Computed values

1. transition state of the gas-phase ligand exchange MoO2(acac)2 + SiH3N(CH3)2 → MoO2(N(CH3)2)(acac) + SiH3OC(CH3)(CHC(CH3)(O)), singlet path, step 2 of 2; acac: acetylacetonate: ωB97X-D3(BJ) Mo-O internuclear distance for the bond broken in going from reactants to products 2.55 angstrom, Mayer bond order (MBO) of the Mo–O bond cleaved during the reaction 0.17, Si-N internuclear distance for the bond broken in going from reactants to products 2.85 angstrom, Mayer bond order (MBO) of the Si–N bond cleaved during the reaction 0.08, d(Mo–N) for the bond formed by the reaction 1.98 angstrom, bond order (Mayer) of the Mo–N bond formed on going from reactants to products 0.90
2. the gas-phase protolysis MoO2F2 + CH3CH(CH3)OH → MoO2(CH3CH(CH3)O)F + HF: ωB97X-D3(BJ) Mo-O bond length in the first product (bond formed by the reaction) 1.84 angstrom, Mayer bond order of the new Mo-O bond in the first product 0.95, Hirshfeld stockholder charge on the first product's molybdenum atom 1.02 e, H-F bond length in the second product (bond formed by the reaction) 0.93 angstrom, Mayer bond order of the new H-F bond in the second product 0.97
3. first transition state for Mo–O bond cleavage in MoO2(OH)-OMoO2OH (MoO3 cluster model) by HF in water, 6 further explicit waters, etchant at 1 mol/L, a path on which the metal first binds the new group; at this point: Mo-F forms and H transfer: B3LYP-D4/C-PCM Mo(central)–O(leaving) bond length 1.865 angstrom, imag. freq. (abs. value) 69 1/cm, Mo···F distance for the bond being formed 2.675 angstrom, entering group–reaction centre–leaving group angle 73 degrees